Computed values

At the r²SCAN level, Mn$_2$Pd$_4$InSn [R$\bar{3}$m] shows a magnitude of m$_s$(Mn) with SOC of 4.20 μ_B and a net spin moment with SOC of 8.80 μB per formula unit.
At the r2SCAN+U level, double perovskite La$_2$CuIrO$_6$ [P$\bar{1}$] shows a magnitude of m$_s$(Cu) with SOC of 0.60 μ_B, a magnitude of m$_s$(Ir) with SOC of 0.46 μ_B and a net spin moment with SOC of 1.84 μB per formula unit.
At the r2SCAN+U level, ScWMoO$_6$ [P$\bar{3}$1c] shows a magnitude of m$_s$(Mo) with SOC of 1.78 μ_B.
According to r2SCAN+U+rVV10, LiTlFe$_2$Cl$_8$ [C2/m] has a magnitude of m$_s$(Fe) with SOC of 3.89 μ_B and a magnitude of m$_s$(Cl) with SOC of 0.14 μ_B.
At the r²SCAN level, Hf$_4$MnGa$_3$ [Pmm2] shows a magnitude of m$_s$(Mn) with SOC of 3.09 μ_B.
At the r²SCAN level, RaEu$_2$F$_8$ [C2/m] shows a magnitude of m$_s$(Eu) with SOC of 5.87 μ_B.
According to r²SCAN, KHgF$_6$ [P$\bar{1}$] has a magnitude of m$_s$(Hg) with SOC of 0.21 μ_B.
At the r²SCAN level, MnCoIrSi [F$\bar{4}$3m] shows a magnitude of m$_s$(Mn) with SOC of 3.41 μ_B, a magnitude of m$_s$(Co) with SOC of 1.47 μ_B, a magnitude of m$_s$(Ir) with SOC of 0.23 μ_B and a net spin moment with SOC of 5.00 μB per formula unit.
At the r2SCAN+U+rVV10 level, K$_3$Mn$_2$SnCl$_9$ [P$\bar{3}$m1] shows a magnitude of m$_s$(Mn) with SOC of 4.42 μ_B.
According to r²SCAN, CeRuSnH$_2$ [P6$_3$/mmc] has a magnitude of m$_s$(Ce) with SOC of 0.90 μ_B.
At the r2SCAN+rVV10 level, PaTe$_2$I$_2$ [C2/m] shows a magnitude of m$_s$(Pa) with SOC of 0.81 μ_B.
At the r²SCAN level, MnSnSb [Fmmm] shows a magnitude of m$_s$(Mn) with SOC of 3.77 μ_B.
According to r²SCAN, Li$_3$Pb$_2$NpS$_6$ [C2/m] has a magnitude of m$_s$(Np) with SOC of 2.19 μ_B.
According to r²SCAN, Sc$_4$CoRu$_2$Sn [R$\bar{3}$m] has a magnitude of m$_s$(Co) with SOC of 1.45 μ_B and a magnitude of m$_s$(Ru) with SOC of 0.29 μ_B.
According to r²SCAN, Hf$_3$Fe$_8$Ir [R3m] has a magnitude of m$_s$(Ir) with SOC of 0.79 μ_B and a net spin moment with SOC of 18.07 μB per formula unit.
At the r²SCAN level, VNi$_{15}$Sb$_4$ [P4/mmm] shows a magnitude of m$_s$(V) with SOC of 0.14 μ_B and a net spin moment with SOC of 1.10 μB per formula unit.
At the r²SCAN level, CeIrGaH [P4/nmm] shows a magnitude of m$_s$(Ce) with SOC of 0.73 μ_B and a net spin moment with SOC of 0.85 μB per formula unit.
According to r2SCAN+U, K2UMoO6 [I4/mmm] has a magnitude of m$_s$(Mo) with SOC of 1.03 μ_B.
According to r2SCAN+U, Ba$_3$PuZr$_2$O$_9$ [P$\bar{3}$m1] has a magnitude of m$_s$(Pu) with SOC of 3.36 μ_B.
At the r2SCAN+U+rVV10 level, Cs$_4$Mn$_3$SnBr$_{12}$ [Im$\bar{3}$m] shows a magnitude of m$_s$(Mn) with SOC of 4.50 μ_B.
According to r²SCAN, CePtIn [P-62m] has a magnitude of m$_s$(Ce) with SOC of 0.85 μ_B and a net spin moment with SOC of 0.92 μB per formula unit.
According to r²SCAN, YbTcO$_3$ [R3c] has a magnitude of m$_s$(Yb) with SOC of 0.45 μ_B, a magnitude of m$_s$(Tc) with SOC of 1.45 μ_B and a net spin moment with SOC of 2.90 μB per formula unit.
At the r²SCAN level, CrAu$_{14}$In [Amm2] shows a magnitude of m$_s$(Cr) with SOC of 3.85 μ_B and a net spin moment with SOC of 4.20 μB per formula unit.
At the r2SCAN+U level, LiPbTiF6 [Cc] shows a magnitude of m$_s$(Ti) with SOC of 0.71 μ_B and a net spin moment with SOC of 1.00 μB per formula unit.
According to r²SCAN, K$_2$Os$_3$O$_5$Cl$_7$ [C2/c] has a magnitude of m$_s$(O) with SOC of 0.12 μ_B.
At the r2SCAN+rVV10 level, Tl$_3$Pu$_3$TiS$_8$ [R$\bar{3}$m] shows a magnitude of m$_s$(Pu) with SOC of 4.47 μ_B and a magnitude of m$_s$(Ti) with SOC of 0.18 μ_B.
According to r2SCAN+rVV10, SrPuCl$_4$ [C2/c] has a magnitude of m$_s$(Pu) with SOC of 5.21 μ_B and a net spin moment with SOC of 5.88 μB per formula unit.
According to r²SCAN, YbRh$_6$P$_4$ [P$\bar{6}$] has a magnitude of m$_s$(Yb) with SOC of 0.20 μ_B.
At the r2SCAN+rVV10 level, CsNpSeS [P-3m1] shows a magnitude of m$_s$(Np) with SOC of 3.55 μ_B and a net spin moment with SOC of 3.87 μB per formula unit.
At the r²SCAN level, Ac$_2$UPuN$_4$ [P2/m] shows a magnitude of m$_s$(U) with SOC of 0.11 μ_B and a magnitude of m$_s$(Pu) with SOC of 4.00 μ_B.
According to r²SCAN, Ti$_2$V$_2$Ir [I4/mmm] has a magnitude of m$_s$(V) with SOC of 0.87 μ_B.
At the r2SCAN+U level, TlPbCeBr$_6$ [P$\bar{3}$1c] shows a magnitude of m$_s$(Ce) with SOC of 1.00 μ_B and a net spin moment with SOC of 0.99 μB per formula unit.